First-principles data

r2SCAN+rVV10 gives Ti2SiTe6 (space group C2/m, No. 12) (-1% isotropic strain within the (001) plane) a density of states N(E) averaged over approximately E_F ± 0.2 eV of 0.409 states/eV per atom. PBE predicts that purple plague (Al2Au) (space group Fm-3m, No. 225) (at p = 20 GPa) has a density of states N(E) averaged over approximately E_F ± 0.2 eV of 0.284 states/eV per atom, a ⟨v_F⟩ of 10.99 10⁵ m/s, a polarization-averaged intraband plasma energy of 7.881 eV and a product of resistivity and electron mean free path, averaged over directions of 9.511 10⁻¹⁶ Ω m².